DFT results

Q: What does ωB97X-D3(BJ) give for the reactant complex of the gas-phase addition RuOF4 + NH3 → Ru(NH2)(OH)F4 (singlet)?
A: The H-N distance (bond that the reaction breaks) is 1.02 Å, the H-N Mayer bond order (bond that the reaction breaks) is 0.96, the Ru-N distance (bond that the reaction forms) is 2.14 Å, the Ru-N Mayer bond order (bond that the reaction forms) is 0.59, the H-O distance (bond that the reaction forms) is 2.52 Å and the H-O Mayer bond order (bond that the reaction forms) is 0.00.

Task: estimate the ωB97M-V//ωB97X-D3(BJ) result for the gas-phase silylation Ru(EtCp)2 + SiH4 → Ru(EtCp)(SiH3) + EtCpH (EtCpH: 1-ethylcyclopentadiene).
Answer: Eckart tunneling factor at the highest transition state (100 °C) 1, Eckart tunneling factor at the highest transition state (200 °C) 1, Eckart tunneling factor at the highest transition state (300 °C) 1 and Eckart tunneling factor at the highest transition state (400 °C) 1

Task: estimate the ωB97M-V/SMD//B3LYP-D4 result for the transition state in the aqueous oxidation of the Si-Sn bond of SiH3-SnH3 (a cluster model of SiGeSn) by peracetic acid (3 further explicit waters, etchant at 1 mol/L, one-step oxidation; at this point: Si-O forms, Sn-O forms, Si-Sn breaks, O-O breaks and 2 H transfers).
Answer: Si-Sn Wiberg bond order (bond to the leaving group) 0.76, intrinsic atomic orbital charge on the central Si 0.57 e, intrinsic atomic orbital charge on the leaving Sn 0.42 e and Si-O Wiberg bond order (forming bond) 0.41

Q: What does r2SCAN give for interstitial F in Ta2N in P-31m (under 1 bar of F2, if no compound forms) (remark: not checked against measurements; beyond the dilute limit, so only a formal value)?
A: The log10 of the solubility in F atoms per host atom (100 °C) is 0.5 and the log10 of the solubility in F atoms per host atom (400 °C) is -1.9.

Task: estimate the optB88-vdW//rev-vdW-DF2 result for H2O adsorbed on Mo(110) already carrying 2.7 CH2CHCH2 adsorbates per square nanometre (slab area 1.12 × 10⁻¹⁴ cm² per cell) (remark: the same calculation in rev-vdW-DF2 missed its lab check on clean surfaces).
Answer: adsorption energy (negative if bound) -0.55 eV and change in adsorption energy from the clean surface (positive if weaker) 0.14 eV

Task: estimate the DD-RSH-CAM result for In(W) in 2H-tungsten disulfide in P63/mmc (remark: this method missed its lab check).
Answer: highest stable charge 0.00 e and lowest stable charge -2 e

Task: estimate the r2SCAN-D4/SMD//B3LYP-D4 result for the aqueous oxidation of the Si-H bond of Si(SiH3)3-H (a cluster model of silicon) by peracetic acid with HF (3 additional explicit water molecules, 1 M preassociated etchant, single-step oxidation) (remark: this method missed its lab check).
Answer: Gibbs energy of the reactant complex relative to the separated reactants (25 °C) 23.2 kJ/mol, Gibbs energy of the transition state relative to the separated reactants (Si-O forms, H-O forms, Si-H breaks, O-O breaks and 4 H transfers, 25 °C) 74.8 kJ/mol and Gibbs energy of the product complex relative to the separated reactants (25 °C) -371.5 kJ/mol

Q: What does harmonic transition-state theory on RPBE//rev-vdW-DF2 give for ligand loss from adsorbed Al(CH3CH(CH2)CH3) yielding one Al adatom and adsorbed CH3CH(CH2)CH3 on Al-terminated Al3Ti(110)?
A: The log10 of the forward rate constant in s⁻¹ (200 °C) is -0.2, the log10 of the forward rate constant in s⁻¹ (300 °C) is 2.1, the log10 of the forward rate constant in s⁻¹ (400 °C) is 3.7 and the log10 of the backward rate constant in s⁻¹ (300 °C, per site at unit coverages) is 6.4.

Q: What does r2SCAN+rVV10 give for a substrate-free brookite-type TiO2 film ((001) orientation, 6 cation layers) (H2O adsorbed on both surfaces at 3 per 50 Å² each, indexed to lattice parameters 9.2, 5.4 and 5.1 Å) (remark: not checked against measurements)?
A: The spacing between cation layers 1 and 2 (counted from the surface, mean of both faces) is 2.561 Å, the spacing between cation layers 2 and 3 (counted from the surface, mean of both faces) is 2.563 Å and the spacing between cation layers 3 and 4 (counted from the surface, mean of both faces) is 2.554 Å.

Task: estimate the LAK + Landauer transport result for the asymmetric 40° grain boundary (8 -5 2)/(1 -3 1) in L10 TiAl (remark: the same calculation in r2SCAN missed its lab check on pure metals' clean boundaries; a form of nearly equal energy has another resistance; without spin, though a magnetic state lies lower).
Answer: specific resistance 1.79 fΩ m², mean electron reflection probability (incident from the (8 -5 2) grain) 59.8 %, mean electron reflection probability (incident from the (1 -3 1) grain) 60.1 % and Landauer conductance per area 0.3359 ×10¹⁵ S/m²

Q: What does ωB97M-V/SMD//B3LYP-D4 with no outer waters give for [PtCl4]²⁻ in aqueous solution (SP-4 geometry, singlet spin state)?
A: The intrinsic atomic orbital charge on Pt is 0.53 e and the mean intrinsic atomic orbital charge per Cl ligand is -0.63 e.

Q: What does PBE0-D3(BJ)//ωB97X-D3(BJ) give for gaseous TaOBr2⁻ (singlet, anion of: dibromooxotantalum)?
A: The electronic energy of the triplet relative to the singlet is 0.03 eV.

Task: estimate the r2SCAN result for a nearest-neighbor Vac(N)–Ge(Ga) pair in α-gallium nitride (charge state 0) (remark: such values missed their lab check, which had only other elements).
Answer: initial-state Ga 2p binding-energy shift from the perfect crystal (mean over 3 atoms 2.4 Å from the defect's centre) 0.36 eV and initial-state Ga 2p binding-energy shift from the perfect crystal (mean over 3 atoms 3.3 Å from the defect's centre) 0.06 eV

Task: estimate the G0W0 from r2SCAN + r2SCAN relaxation energies result for Al(i) in cubic diamond (carbon) (remark: a lower state may be missing; the host's gap may be too narrow; not converged with the cell's size; not checked against measurements).
Answer: transition level above valence band (+1/0) 2.45 eV

Task: estimate the B2GP-PLYP-D3(BJ)//ωB97X-D3(BJ) result for the CHF2CF2CHF⁺ + F + 2e⁻ channel in electron ionization of gaseous CHF2CF2CHF2 (parent molecule: 1,1,2,2,3,3-hexafluoropropane) (remark: this method's mean absolute error is over its lab check's limit).
Answer: thermochemical threshold energy at 0 K 14.16 eV

Q: What does HISS give for a single N-for-O substitution in an amorphous oxide with cation composition In:Ga:Zn = 10:1:1 (on O site, pre-defect bond distances 1.86 Å to Ga and 2.18/2.24/2.28 Å to In) (remark: a learned potential made the glass; not checked against measurements, and a related check on crystals missed; a single hole may be bound too weakly; one site in one model)?
A: The transition level below conduction band (+1/0) is 1.04 eV, the transition level below conduction band (0/-1) is 1.62 eV, the transition level above valence band (+1/0) is 1.98 eV and the transition level above valence band (0/-1) is 1.40 eV.

Q: What does HSE06 ΔSCF on r2SCAN+rVV10 geometries give for a surface O atom (bonded to H and 3 Y; level with the surface's top heavy atom; one of 3 alike) of hydroxylated bixbyite Y2O3(111), with 3.1 bridging OH per nm² (remark: its lab check passed, but had no case like this)?
A: The core-level O 1s binding energy (from the vacuum level, calibrated to one measured line) is 535.25 eV and the core-level O 1s binding-energy shift (relative to the substrate's own line) is 2.44 eV.

Q: What does r2SCAN+rVV10 give for an N atom (bonded to 2 C and Hf, and to Ru of the surface; one of 3 alike) of intact adsorbed Hf(NEtMe)4 on pristine Ru(0001) (areal coverage of 0.63 per square nanometer)?
A: The shortest bond length N-C is 1.46 Å, the longest bond length N-C is 1.47 Å, the bond length N-Hf is 2.17 Å, the bond length N-Ru (to the surface) is 2.22 Å and the height above the adsorbate-free surface's top heavy atom is 2.3 Å.

Q: What does harmonic transition-state theory on r2SCAN+rVV10//rev-vdW-DF2 give for the reaction CHNH* → CNH* + H* on Si-terminated C54-TiSi2(111) (remark: the same calculation in rev-vdW-DF2 missed its lab check on barriers; the surface itself rearranges)?
A: The log10 of the backward rate constant in s⁻¹ (300 °C, per site at unit coverages) is 7.7.

Q: What does CCSD(T)-corrected RPA+rSE//r2SCAN+rVV10 give for AlMe2Cl adsorbed on α-cristobalite SiO2(101) with 4.9 Si-CH3 per nm² (coverage 0.61 per nm², intact) (remark: not checked against measurements; counts from the monomer, though the vapour can be largely dimers)?
A: The adsorption energy (negative if bound) is -0.38 eV.

Task: estimate the HSE06 result for F replacing O in the TiN(001) / a-Ta2O5 / TiN(001) stack with 5.2 O atoms per nm² in excess (amorphous Ta2O5 region, 10.6 Å away from the last atomic plane of the electrode at interface 1, bonded to 2×Ta, 8.6×10¹³ cm⁻²) (remark: one site in one model; includes a wider rearrangement of the stack; not checked against measurements).
Answer: formation energy at the electrode's Fermi level (against F2 molecules and O2 molecules) -0.42 eV

Task: estimate the HSE06 on r2SCAN geometries result for a Zn atom (neighbours O at 2.01, 2.03 and 2.15 Å; nearest metal Zn at 2.90 Å; 1.8 Å from the defect) with the most spin in its sphere at an O vacancy (charge +1; the missing O was bonded to 4 Zn; nearest metals Zn at 1.8 Å, Zn at 2.4 Å, Zn at 2.5 Å, Zn at 2.5 Å and Ga at 3.2 Å) in a-GaZnO (Ga:Zn = 1:2) (remark: not checked against measurements; a learned potential made the glass; the isotropic part lacks core polarization; this form is never the stable one in HSE06).
Answer: isotropic ⁶⁷Zn hyperfine coupling 559 MHz, principal ⁶⁷Zn hyperfine value (smallest in size) 549 MHz, principal ⁶⁷Zn hyperfine value (middle in size) 550 MHz and principal ⁶⁷Zn hyperfine value (largest in size) 576 MHz

Q: What does ωB97M-V//ωB97X-D3(BJ) give for the dissociation of SnH(CF3)⁺ into SnH and CF3⁺ in the gas phase (remark: not checked against measurements)?
A: The dissociation energy at 0 K is 2.33 eV.

Q: What does r2SCAN give for an isolated [110] wire in vacuum, 1.24 nm in diameter, of iridium (Ir) in Fm-3m (23 atoms per unit cell) (remark: magnetic here, unlike the bulk, perhaps spuriously; functionals differ widely on its moments; its moments gain little, and may vanish with more k-points; a lower magnetic state may have been missed)?
A: The density of states at the Fermi level is 1.05 states/(eV atom).

Task: estimate the HSE06 on r2SCAN geometries result for an extra Co atom in hydrogenated amorphous silicon carbonitride (SiCN:H) with 39% H (Fermi level at mid-gap) (remark: not checked against measurements; the glass is a bond-switching model).
Answer: most stable charge state 1 e

Q: What does CCSD(T)//ωB97X-D3(BJ) give for the gas-phase ion-pair formation e⁻ + 1,4-C6H4F2 → C6H4F⁺ (SMILES Fc1cc[c]cc1) + F⁻ + e⁻ (parent molecule: 1,4-difluorobenzene) (remark: not checked against measurements)?
A: The thermochemical threshold energy at 0 K is 10.65 eV.

Task: estimate the HSE06 on r2SCAN geometries result for an O atom (neighbours Ga at 1.84 Å (which has 3 O), Zn at 1.88 Å (4 O), In at 2.15 Å (6 O), In at 2.61 Å (7 O); 2.95 Å from the defect) at an O vacancy (charge +1; the missing O was bonded to 1 In, 2 Ga and 1 Zn; nearest metals Ga at 1.8 Å, Ga at 1.9 Å, In at 2.7 Å, Zn at 2.9 Å and Zn at 3.7 Å) in a-InGaZnO4 (low density, 5.24 g/cc) (remark: not checked against measurements; a learned potential made the glass; this form is never the stable one in HSE06).
Answer: isotropic ¹⁷O hyperfine coupling -48.0 MHz, principal ¹⁷O hyperfine value (smallest in size) -36.5 MHz, principal ¹⁷O hyperfine value (middle in size) -36.6 MHz and principal ¹⁷O hyperfine value (largest in size) -71.1 MHz

Q: What does scalar-relativistic LDA give for a pair of neutral Ta atoms in vacuum (lowest state identified, atoms colliding head-on, vs. initial relative kinetic energy) (remark: not checked against measurements)?
A: The distance of closest approach (at 300 eV) is 0.966 Å, the distance of closest approach (at 1000 eV) is 0.749 Å and the distance of closest approach (at 3000 eV) is 0.573 Å.

Task: estimate the r2SCAN + T-matrix and Boltzmann transport result for Cl(N) in c-boron nitride (q = +2, n_def = 1 × 10²⁰ cm⁻³, no scattering by free carriers) (remark: this method missed its lab check on dopants that give free carriers; the defect's scattering is probably a little low).
Answer: mean phonon-defect scattering rate (3 THz) 0.11 ns⁻¹, mean phonon-defect scattering rate (4 THz) 0.37 ns⁻¹, mean phonon-defect scattering rate (6 THz) 2.4 ns⁻¹, mean phonon-defect scattering rate (8 THz) 12 ns⁻¹, mean phonon-defect scattering rate (12 THz) 220 ns⁻¹ and mean phonon-defect scattering rate (16 THz) 120 ns⁻¹

Q: What does RPBE-D3//r2SCAN+rVV10 give for CF4 adsorbate on a fluorinated m-ZrO2(-111) slab, 18.0 F atoms/nm² (molecular adsorption, coverage 0.75 nm⁻²) (remark: not checked against measurements; the surface is metastable, as it has a lower form)?
A: The adsorption energy (negative if bound) is -0.07 eV.

Task: estimate the rev-vdW-DF2 result for the splitting of surface-bound SiHCl into surface-bound SiH and one chlorine adatom on the molybdenum/silicon-terminated (110) face of tetragonal MoSi2 (remark: not checked against measurements).
Answer: reaction energy (each species adsorbed separately) -0.32 eV

Task: estimate the ωB97X-D3(BJ) result for gaseous ZrCl (name: zirconium monochloride) (remark: a ground state's spin is unsure).
Answer: zero-point energy 0.023 eV and harmonic wavenumber 376 cm-1